Within rev-vdW-DF2, the band of the rock of CH3 bonded to In and Mo (the higher in wavenumber of 2 such; one mode per cell) at the reacting site after the step InMe3 → InMe2* + Me* on clean Mo(110) surface (A_cell = 1.1 nm²) (remark: such values missed their lab check in r2SCAN+rVV10; the product may have lower forms) is found to have a harmonic frequency ω of 594 cm⁻¹.
the reaction Ir(hfac)(CO)2* → Ir(CF3C(O)CC(CF3)O)(CO)2* + H* on Ir(111) precovered with 11.2 Al per nm² (1.61 nm² cell, hfac: hexafluoroacetylacetonate) was studied in rev-vdW-DF2 (remark: this method missed its lab check on clean surfaces' barriers; the surface itself rearranges; the layer rearranges into a higher form than its reference, and a lower one may exist; the search may have missed a lower arrangement of the layer; only an estimate, as no saddle converged; further bonds break past the saddle), where its transition-state level on the energy profile, with the gas-phase reactant as zero equals -3.36 eV.